Simulation summary

compound	symmetry	system	functional	remark	result
NaIrO3	R-3	(0001) surface, slab: large	RPBE	relaxed again to a volume 9% larger than its try's	DFT-RPBE adsorption energy E_ads of O 3.30 eV; OOH adsorption energy (RPBE) 4.37 eV; E_ads(O) − E_ads(OOH) (RPBE) -1.07 eV
cubic Mo1 O3	I23	ion: O, by: vacancy, directions: 3	r2SCAN+U (on a learned potential's structures, which DFT didn't relax again where its forces were small, with any size correction from that potential's own relaxations)	here with no correction for the supercell's size	Em (O vacancy, 3D) 0.44 eV